Computed values

Within HSE06, the B_Si–Hᵢ complex in beta-silicon nitride (total magnetization (μB): 0 for q = 0, 1 for q = -1, metastable minimum for q = -1) (remark: it has rearranged away from the named sites; one charge is never the lowest (negative U); one vibration describes it poorly; such values missed their lab check) is found to have an electron–phonon coupling strength (Huang–Rhys factor) in charge state 0, from the geometry of charge state -1 of 13, an effective mode energy in charge state 0, one-dimensional 0/-1 configuration coordinate of 106 meV, an effective mode energy in charge state -1, one-dimensional 0/-1 configuration coordinate of 116 meV and an emission linewidth at 0 K for hole capture by the -1 charge state of 0.61 eV.

Within r2SCAN, the point defect Ru_Hf in monoclinic hafnium oxide in P2₁/c (μ_tot(q = -2) = 0 μB, μ_tot(q = -3) = 1 μB) (remark: a lower electronic state was found; one charge is never the lowest (negative U); one vibration describes it poorly; such values missed their lab check) is found to have an electron–phonon coupling strength (Huang–Rhys factor) in charge state -2, from the geometry of charge state -3 of 91, an effective mode energy in charge state -2, one-dimensional -2/-3 configuration coordinate of 27 meV and an effective mode energy in charge state -3, one-dimensional -2/-3 configuration coordinate of 21 meV.

The point defect Feᵢ in quartz (silica) in P3₂21 (μ_tot(q = 0) = 4 μB, μ_tot(q = -1) = 3 μB) was studied in HISS (remark: one vibration describes it poorly; such values missed their lab check), where its electron–phonon coupling strength (Huang–Rhys factor) in charge state 0, from the geometry of charge state -1 equals 44, its effective mode energy in charge state 0, one-dimensional 0/-1 configuration coordinate equals 26 meV, its electron–phonon coupling strength (Huang–Rhys factor) in charge state -1, from the geometry of charge state 0 equals 32, its effective mode energy in charge state -1, one-dimensional 0/-1 configuration coordinate equals 28 meV and its emission linewidth at 0 K for hole capture by the -1 charge state equals 0.51 eV.